Calculated properties

At the r2SCAN+rVV10 level, CaPdSi in P21/c shows a crystallographic density D$_x$ of 5.00 g/cm³, a ΔE vs. competing phases of 6 meV atom⁻¹, an energy of cohesion of 4.64 eV per atom and an electronic density of states at the Fermi level N(E$_F$) of 0.38 per eV per atom. When Li2SO4 (P21/c) is measured, the formation enthalpy is -1437.2 kJ/mol, or -2.1279 eV/atom (monoclinic, 298 K). At the r2SCAN level, monoclinic Li$_2$SO$_4$ shows a formation enthalpy of -2.04 eV per atom.